formula; symmetry; system; functional; remark; result
WC; P-6m2; free-standing 1.28 nm thick (0001) film, 9 atomic layers, both faces W-terminated, with 6.8 F atoms/nm² adsorbed in an ordered layer on the top face, 300 K, current along [11-20], by projection on atomic spheres; r²SCAN; -; "proportion of the total ballistic conductance G_bal in the fluorine adlayer 0.6 %; ballistic conductance projected onto layer 1 from the top (W), normalised to the total 25.6 %; ballistic conductance projected onto layer 2 from the top (C), normalised to the total 0.7 %; ballistic conductance projected onto layer 3 from the top (W), normalised to the total 14.0 %; ballistic conductance projected onto layer 4 from the top (C), normalised to the total 0.2 %; ballistic conductance projected onto layer 5 from the top (W), normalised to the total 13.7 %"
Cu; Fm-3m; free-standing 1.24 nm thick (111) film, 6 atomic layers, with 9 Cl atoms/nm² adsorbed in an ordered layer on the top face, 300 K, current along [10-1], by projection on atomic spheres; r²SCAN; the adsorbed atoms are so close that they probably repel and overlap; "proportion of the total ballistic conductance G_bal in the chlorine adlayer 7.6 %; layer-resolved ballistic conductance fraction (layer 1 from the top) 13.5 %; layer-resolved ballistic conductance fraction (layer 2 from the top) 15.5 %; layer-resolved ballistic conductance fraction (layer 3 from the top) 15.8 %; layer-resolved ballistic conductance fraction (layer 4 from the top) 16.0 %; layer-resolved ballistic conductance fraction (layer 5 from the top) 15.4 %"
ZrAl₃; I4/mmm, No. 139; unsupported 2-nm-thick nanosheet with (101) faces, made, D0_23, 41 layers, both faces aluminum-terminated, cutting plane 0.49 Å above the next aluminum layer, 300 K, conduction along [010], atom-projected using spheres around each site; r²SCAN; -; "ballistic conductance projected onto layer 7 from the top (Al), normalised to the total 0.8 %; ballistic conductance projected onto layer 8 from the top (Al), normalised to the total 1.0 %; ballistic conductance projected onto layer 9 from the top (Al), normalised to the total 0.6 %; ballistic conductance projected onto layer 10 from the top (Al), normalised to the total 0.7 %; ballistic conductance projected onto layer 11 from the top (Al), normalised to the total 0.7 %; ballistic conductance projected onto layer 12 from the top (Zr), normalised to the total 6.1 %"
IrAl₃; P6₃/mmc, No. 194; unsupported 1.49-nm-thick nanosheet with (112̄0) faces, made, decomposed using atomic-sphere projections, conduction along [11̄00] at 300 K, film of 7 atomic planes; r²SCAN; -; "fraction of the ballistic conductance carried by layer 1 from the top (Al/Ir) 22.4 %; fraction of the ballistic conductance carried by layer 2 from the top (Al/Ir) 12.8 %; fraction of the ballistic conductance carried by layer 3 from the top (Al/Ir) 10.6 %; fraction of the ballistic conductance carried by layer 4 from the top (Al/Ir) 8.5 %"
RuAl; Pm-3m; free-standing 0.75 nm thick (100) film, 5 atomic layers, both faces Al-terminated, with 5.6 Cl atoms/nm² adsorbed in an ordered layer on the top face, 300 K, current along [010], by projection on atomic spheres; r²SCAN; -; proportion of the total ballistic conductance G_bal in the chlorine adlayer 1.9 %
TaC; Fm3̄m, No. 225; unsupported 1.11-nm-thick nanosheet with (110) faces, made, decomposed using atomic-sphere projections, conduction along [11̄0] at 300 K, film of 7 atomic planes; r²SCAN; -; "fraction of the ballistic conductance carried by layer 1 from the top (Ta/C) 20.6 %; fraction of the ballistic conductance carried by layer 2 from the top (Ta/C) 11.4 %; fraction of the ballistic conductance carried by layer 3 from the top (Ta/C) 9.9 %; fraction of the ballistic conductance carried by layer 4 from the top (Ta/C) 16.1 %"
Mo; Im3̄m, No. 229; freestanding [100]-oriented nanowire, 1.95 nm in diameter,, 60 atoms/cell, 300 K, I ∥ wire axis, site-projected within atomic spheres; r²SCAN; -; relative contribution of under-coordinated atoms to the ballistic conductance 59.0 %